Formula & Symmetry & Method & Nearest-neighbour bond length d(Ti–Se) [Å] & Nearest-neighbour bond length d(Ti–Te) [Å] \\
\hline
ordered TiTe1.5Se0.5 & P-3m1 & r²SCAN+rVV10 & 2.57 & 2.76 \\